formula	system	theory	remark	result
fluorinated monoclinic ZrO₂(-111) surface at a F coverage of 18.0 nm⁻²	reaction Zr* + F* + HCOOH(g) → Zr(HCOO)* + HF(g) at a top Zr atom (originally bonded to already come out onto the surface, 6.4 Å from its site, and has 6 F), on a reconstructed surface, cell area 1.33 nm²	r2SCAN+rVV10	not checked against measurements; includes a rearrangement of the surface; the surface has many rebuilt forms, and lower ones may exist; the surface is metastable, as it has a lower form	ΔE_rxn for the ligand-uptake step -0.46 eV
excess Li atom in non-crystalline Na₂Si₂O₅	εF = Eg/2, referenced to the VBM	PBEsol on r2SCAN geometries	not checked against measurements; a learned potential made the glass	thermodynamically stable charge state 1 e
InGaZnO₄ quenched into the amorphous state at 3 K ps⁻¹	Zn atom (bonded to 3 O; to 4 O without the defect; 2.54 Å from the defect) at interstitial H (charge -1; as a hydroxyl; nearest metals Zn at 2.5 Å, Zn at 2.6 Å, Ga at 2.7 Å, Zn at 2.8 Å and Ga at 3.2 Å)	HSE06 on r2SCAN geometries	such values missed their lab check; a learned potential made the glass; metals trap two of the electrons, and in HSE06 such forms are almost never as stable as charge +1; includes a lasting rearrangement of the glass	C_Q (e²qQ/h) of ⁶⁷Zn 15.4 MHz
elementary step CH₃NH* → CH₃* + NH* on TiN(100) with mixed N/Ti termination	-	r2SCAN+rVV10//rev-vdW-DF2	not checked against measurements	energy change of the surface reaction, each species adsorbed on its own 0.50 eV
beta-Si₃N₄	Ir replacing Si, spin magnetic moments of 0 and 1 μB in charge states -3 and -4, respectively	HISS	a lower electronic state was found; an unsure charge correction; such values missed their lab check	structural relaxation energy of the q = -3 state from the atomic positions of the q = -4 state 1.39 eV; Huang–Rhys factor in charge state -3, starting from the geometry of charge state -4 45; effective vibrational quantum ħΩ at charge -3 along the generalized coordinate Q between charge states -3 and -4 27 meV; structural relaxation energy of the q = -4 state from the atomic positions of the q = -3 state 1.14 eV; Huang–Rhys factor in charge state -4, starting from the geometry of charge state -3 38; effective vibrational quantum ħΩ at charge -4 along the generalized coordinate Q between charge states -3 and -4 25 meV
the reaction TaH* + H* → Ta* + H2* on N-terminated ε-TaN(10-11)	-	harmonic transition-state theory on rev-vdW-DF2	this method missed its lab check on barriers; probably too high; no saddle, and the path may rise further; a reactant or product has no intact minimum	log10(kf/s⁻¹) at 200 °C, per site at unit coverages -5.4; log10(kf/s⁻¹) at 300 °C, per site at unit coverages -1.5; log10(kf/s⁻¹) at 400 °C, per site at unit coverages 1.3
rock-salt MgO with 2 Be for Mg in 16 formula units	one quasi-random cell, (111) film at 0% biaxial strain, space group Cm, pseudocubic axes a ≤ b ≤ c	r2SCAN+rVV10	not checked against measurements	a-axis lattice constant 4.163 Å; lattice parameter b 4.163 Å; c lattice parameter 4.179 Å; formula-unit volume 18.11 Å^3; maximum deviation of the cell angles from 90° 0.6 °
V_O near the Al₂O₃/GaN(0001) interface	4.7 Å deep in a-Al₂O₃ on N-face GaN (000-1), interface 2, 3 Al neighbours	TASK	one site in one model; includes a wider rearrangement of the stack; a lower structure may be missing; the same calculation in HSE06 missed its lab check	thermodynamic charge-state transition energy (+2/+1) from the valence band top of GaN 2.26 eV
a free-standing (001) film of 6 cation layers cut from θ (C2/m) Al2O3	indexed on a 11.8 × 2.9 × 5.6 Å cell, at -2% biaxial strain, bare	r2SCAN+rVV10	not checked against measurements; the k-mesh can miss a band edge	average ionization potential of the two surfaces 7.20 eV; electron affinity averaged over both surfaces 2.77 eV; calculated energy gap (counting any surface states) 4.4 eV
a polycrystalline CsCl-type RuAl interconnect line with no liner	trench twice as deep as wide, 295 K, diffuse walls, grains as long as the conductor is wide	r2SCAN + a Boltzmann-Landauer line model	not checked against measurements; some of the line model's inputs missed their lab checks; the comparison may favor copper; the grain boundaries' resistance may not be converged; a grain boundary is taken without spin, though a magnetic state lies lower; another form of a grain boundary would change it	ratio of its resistance to that of a Cu line with a 2 nm liner at 10 nm trench width 1.19; ratio of its resistance to that of a Cu line with a 2 nm liner at 20 nm trench width 2.17; ratio of its resistance to that of a Cu line with a 2 nm liner at 50 nm trench width 3.08
gaseous Mn(OAc)2⁻	septet, anion of: bis(acetato)manganese	ωB97X-D3(BJ)	a ground state's spin is unsure	zero-point vibrational energy (ZPVE) 2.761 eV
In-Zn-O in the amorphous phase (In:Zn at. ratio 5:1)	O atom (bonded to 4 In; 3.64 Å from the defect) at interstitial H (charge -1; as a hydroxyl; nearest metals In at 2.4 Å, In at 2.6 Å, In at 2.6 Å, In at 2.9 Å and In at 3.0 Å)	HSE06 on r2SCAN geometries	such values missed their lab check; a learned potential made the glass; it may ionize in a larger cell; metals trap two of the electrons, and in HSE06 such forms are almost never as stable as charge +1; includes a lasting rearrangement of the glass; the sign means little, as η is near 1	¹⁷O QCC (C_Q) 2.78 MHz